DFT results

With RPBE on rescaled PBEsol geometries, we obtain for tungsten as a solute on the (111) face of cubic Cu [No. 225] (W dopant occupying a step-edge Cu lattice site, one dopant per 7.6 Å step length, non-reconstructed (332) vicinal slab, 11.7 Å terraces, close-packed B-step with a triangular microfacet) a magnetic moment of W of 1.6 μB.
Calculations on the reaction [C2H5O]* + Ru(EtCp)2 → EtCp* + [C2H5O]Ru(EtCp) (Ru(EtCp)2 = bis(ethylcyclopentadienyl)ruthenium) at a full inhibitor layer of ethanol (bound by EtOH + OH* → C2H5O* + H2O; 4.1 per nm²), less one molecule per cell, on non-crystalline TiO₂ with 4.1 surface OH groups per square nanometer (at a gas pressure of 10 Pa, in a 1.46 nm² simulation cell) with transition-state theory on r²SCAN+rVV10 (remark: not checked against measurements; from a constrained structure, not a true saddle; one patch of a glass that a learned potential made; the constraint may raise the top; the products lie above the transition state; with estimated vibrations) yield a log10 of the prefactor of the reaction from the adsorbed state in s⁻¹ (250 °C) of 12.7 and a log10 of the rate constant of the reaction from the adsorbed state in s⁻¹ (250 °C) of -12.5.
With r²SCAN+rVV10, we obtain for perovskite-phase SrTiO₃ with Ba occupying 3 of the Sr sites in 4 formula units (lowest arrangement found, (001) film at -2% biaxial strain, space group P4mm) (remark: not checked against measurements; for one orientation of the dopants) a share of O in the valence band edge of 0.99 and a share of Ti in the conduction band edge of 0.96.
Calculations on Cl atom elimination from SiCl(NH₂)₃ upon gas-phase electron capture to leave the Si(NH₂)₃⁻ anion with CCSD(T)//ωB97X-D3(BJ) (remark: not checked against measurements) yield a thermochemical threshold energy at 0 K of 4.31 eV.
Calculations on tetragonal HfO₂ (P42/nmc) with Ce on 12.5% of cation sites in a layer-by-layer filling of adjacent cation planes normal to the polar phase's b axis (supercell of Hf₂₈Ce₄O₆₄, σ_ij = 0 for all components) with r²SCAN+rVV10 yield an effective coordination number of Ce of 7.8, a mean bond length of Ce of 2.301 Å, an effective coordination number of Hf of 6.5, a mean bond length of Hf of 2.140 Å, an effective coordination number of O of 3.3 and a mean bond length of O of 2.160 Å.
Calculations on the gas-phase reaction AlH2(hmds) → AlH + SiMe3(NHSiMe3) (hmds: bis(trimethylsilyl)amido) with PBE0-D3(BJ) yield a magnitude of the transition state's imaginary frequency of 1516 cm-1, a Al-H distance in the transition state (breaking bond) of 1.668 Å, a Al-N distance in the transition state (breaking bond) of 1.975 Å and a N-H distance in the transition state (forming bond) of 1.457 Å.
With r²SCAN ΔSCF on HSE06 geometries, we obtain for an O atom (bonded to 3 Al at 1.72 to 1.93 Å; 3.0 Å from the defect's centre; 5.4 Å into the amorphous Al2O3 from the interface at the Ga face (0001) of Al0.25Ga0.75N) at an O vacancy (charge +2; 4.8 Å into the amorphous Al2O3 from the interface at the Ga face (0001) of Al0.25Ga0.75N) in a stack of Al₂O₃-covered Al₀.₂₅Ga₀.₇₅N(0001) (remark: atoms' shifts narrowly missed their lab check; one small model of the interface; the glass has partly ordered; includes a wider rearrangement of the stack) a core-level O 1s binding-energy shift (relative to the mean line inside the amorphous Al2O3 without the defect) of 1.70 eV.
Calculations on the reaction Ti(CH3CH(CH3)O)2* → Ti(CH3CH(CH3)O)(CH3C(CH3)O)* + H* on N/Ti-terminated TiN(100) with rev-vdW-DF2 (remark: the barrier may be too low, as DFT didn't follow the whole path) yield a C-H distance in the transition state (breaking bond) of 1.53 Å, a magnitude of the transition state's imaginary frequency (rigid slab) of 913 cm-1, a net Bader charge on the adsorbate in the transition state of -0.24 e and a zero-point correction to the forward barrier of -0.16 eV.
With PBEsol ΔSCF on r²SCAN+rVV10 geometries, we obtain for a surface O atom (bonded to Si, and to Hf of the adsorbate; 0.1 Å above the adsorbate-free surface's top heavy atom) beside reacted Hf(NMe2)4 (turned into C8H25HfN4 (with H from the slab, on O)) on (0001)-oriented 4H-SiC with a single OH attached to every outermost silicon atom (θ = 1.02 nm⁻²) (remark: its lab check passed, but had no case like this; an idealized termination; other products may be lower) a core-level O 1s binding energy (from the vacuum level of the adsorbate-free surface, calibrated to one measured line) of 534.76 eV.
Calculations on a vacant O lattice site in monoclinic ZrO₂ [No. 14] (4-fold coordinated O site, defect charge +2) with r2SCAN (remark: a lower structure may have been missed; this charge state may not be the stable one) yield a distance from the vacant site to O (the nearest O) of 2.23 Å, a distance from the vacant site to O (the 2nd nearest O) of 2.32 Å, a distance from the vacant site to Zr (the 2 nearest Zr) of 2.36 Å, a distance from the vacant site to Zr (the 3rd nearest Zr) of 2.42 Å, a distance from the vacant site to Zr (the 4th nearest Zr) of 2.44 Å and a distance from the vacant site to O (the 3rd nearest O) of 2.50 Å.
With HSE06 on r²SCAN geometries, we obtain for crystalline InGaZnO₄ (R3m) at a substitutional Ge doping level of 1.4×10²¹/cm³ (Ga-site fraction 11.1%) (gallium and zinc occupying different crystal layers, neutral dopant superlattice, r2SCAN cell parameters of the undoped host, SOC excluded) (remark: not checked against measurements) a Fermi level above the conduction band edge (undoped host with as many electrons in rigid bands) of 1.329 eV and a density of states at the Fermi level (undoped host with as many electrons in rigid bands) of 2e+21 per eV per cm³.
Calculations on the Ge(GeH₃)₂(OH)-GeH₃ + HF reaction in water (Ge-Ge cleavage, Ge cluster model) (direct mechanism with no adduct intermediate, 3 additional explicit waters, etchant concentration 1 mol/L) with r²SCAN-D4/SMD//B3LYP-D4 (remark: this method missed its lab check; the change with temperature is unreliable; ωB97M-V's barriers for Ge and SiGe are far above those from measured etch rates) yield a log10 of the Eyring rate per bond in s⁻¹ (80 °C, 1 mol/L of etchant) of -8.0.
Calculations on a Zn atom (bonded to 5 O; to 4 O without the defect; 2.05 Å from the defect) at an O vacancy holding one H (charge -1; as H on metal; the missing O was bonded to 1 Ga and 3 Zn; nearest metals Ga at 1.7 Å, Zn at 2.0 Å, Zn at 2.5 Å, Zn at 2.6 Å and Zn at 3.3 Å) in amorphous 1:1:4 indium-gallium-zinc oxide with LAK on r²SCAN geometries (remark: such values missed their lab check; a learned potential made the glass; it may ionize in a larger cell; metals trap two of the electrons, and in HSE06 such forms are almost never as stable as charge +1; includes a lasting rearrangement of the glass) yield a quadrupole coupling C_Q of ⁶⁷Zn of 17.0 MHz.
Calculations on the gas-phase ion-pair formation e⁻ + Rh(MeCp)(C2H4)2 → Rh(C2H4)2⁺ + MeCp⁻ + e⁻ with r²SCAN-D4//ωB97X-D3(BJ) (remark: not checked against measurements; a ground state's spin is unsure) yield a thermochemical threshold energy at 0 K of 8.70 eV.
Calculations on Ti(CH2) adsorbed on Si-terminated C49-TiSi2(021) (axes a < c < b) with rev-vdW-DF2 yield a shortest bond from adsorbate Ti to surface Si of 2.39 Å, a shortest bond from adsorbate Ti to surface Ti of 2.90 Å, a shortest bond from adsorbate C to surface Si of 1.88 Å, a shortest bond from adsorbate C to surface Ti of 2.42 Å, a Ti-C bond length within the adsorbate of 2.14 Å and a longest C-H bond length within the adsorbate of 1.15 Å.
With LAK on r²SCAN geometries, we obtain for an O atom (neighbours Zn at 1.83 Å (which has 3 O), Zn at 1.89 Å (4 O), Zn at 1.94 Å (4 O), Zn at 2.25 Å (5 O); 2.66 Å from the defect) at interstitial H (charge 0; as H on metal; nearest metals Zn at 1.7 Å, Zn at 1.8 Å, Zn at 3.0 Å, Zn at 3.1 Å and Zn at 3.3 Å) in amorphous ternary oxide containing gallium and zinc in a mole ratio of 1 to 5 (remark: a learned potential made the glass; this form is never the stable one in HSE06) a net s spin on the atom (in its PAW sphere) of 0.003 electrons and a net p spin on the atom (in its PAW sphere) of 0.131 electrons.
With HSE06 on r²SCAN geometries, we obtain for a Ga atom (bonded to 5 O; 3.70 Å from the defect) at an O vacancy holding two H (charge +2; as one H on metal and a hydroxyl; the missing O was bonded to 3 Ga; nearest metals Ga at 2.0 Å, Ga at 2.2 Å, Ga at 2.6 Å, Ga at 3.2 Å and Ga at 3.4 Å) in amorphous In-Ga oxide (In:Ga = 1:5) (remark: such values missed their lab check; a learned potential made the glass) a quadrupole coupling C_Q of ⁷¹Ga of 20.9 MHz.
With ωB97X-D3(BJ), we obtain for the gas-phase oxidative addition Pt(CH3)2(cod) + HI → PtH(CH3)2(cod)I (cod: 1,5-cyclooctadiene) (remark: a species has a lower, rearranged form; the path may end in a higher isomer of the product) a I-H distance (broken bond, in the product) of 4.25 Å, a I-H Mayer bond order (broken bond, in the product) of 0.12, a Pt-I distance (new bond in the product) of 2.72 Å, a Pt-I Mayer bond order (new bond in the product) of 0.70, a Pt-H distance (new bond in the product) of 1.56 Å and a Pt-H Mayer bond order (new bond in the product) of 0.77.
With ωB97M-V/C-PCM//B3LYP-D4, we obtain for hydrolytic Si–N scission by liquid H2O in a Si(NHSiH₃)₂(NH₂)-NH₂ cluster representing silicon nitride (pure water, 3 explicit water molecules added, via the associative pathway) (remark: this method missed its lab check; ωB97M-V's Si-N barriers are far below those from measured etch rates) a Gibbs energy barrier at 25 °C (largest rise from the reactants or any minimum reached first) of 85.0 kJ/mol and a log10 of the Eyring rate per bond in s⁻¹ (25 °C, in pure water) of -2.1.
With r2SCAN, we obtain for a Si self-interstitial in low quartz (SiO₂) (total spin moment of 0 μB in the +2 charge state and 1 μB in the +1 charge state, with a metastable structure in the +1 charge state) a mass-weighted displacement ΔQ between the charge states (+2/+1) of 8.16 amu^½ Å and a largest displacement of an atom between the charge states (+2/+1) of 0.81 Å.
With r2SCAN, we obtain for an In atom (bonded to 5 O; 3.98 Å from the defect) at interstitial H (charge +1; as a hydroxyl; nearest metals Zn at 2.4 Å, In at 2.7 Å, Ga at 2.8 Å, In at 2.8 Å and Zn at 3.0 Å) in amorphous 5:1:3 indium-gallium-zinc oxide (remark: such values missed their lab check, which had only other elements; a learned potential made the glass) a quadrupole coupling C_Q of ¹¹⁵In of 276 MHz and a field-gradient asymmetry η of 0.63.
With r²SCAN+rVV10, we obtain for Ge-doped polar orthorhombic (Pca2_1) Hf₀.₅Zr₀.₅O₂ with Ge on 3.12% of the cation sites and uncompensated vacancies on 1.56% of the O sites (fully relaxed Zr₁₆Hf₁₅GeO₆₃ supercell, one special quasi-random structure) an effective coordination number of O of 3.4 and a mean bond length of O of 2.133 Å.
Calculations on Al on Zn's site next to interstitial O in InGaZnO4 [P2/m] (Ga and Zn ordered in rows, charge -1, C1 symmetry, local vibrational mode: the 2nd highest of 5 found about its light atoms) with r2SCAN (remark: its lab check passed, but had no case like this; further local modes may be missing) yield a harmonic wavenumber of 909 cm-1, a harmonic wavenumber (84-site cell, one k-point) of 918 cm-1 and a harmonic wavenumber (¹⁸O in place of ¹⁶O at an O 1.78 Å from the defect's Al) of 875 cm-1.
With r²SCAN on HSE06 geometries, we obtain for Zn on Si's site in β-Si3N4 [P63/m] (charge 0, spin 1, about Cs symmetry, nucleus: Si with 4 N at 1.66 to 1.76 Å, 3.52 Å from the atom with the most spin, mean of 2 alike) (remark: the isotropic part lacks core polarization) an isotropic ²⁹Si hyperfine coupling a of 3.86 MHz and an axial ²⁹Si hyperfine coupling b (A∥ = a + 2b) of -0.19 MHz.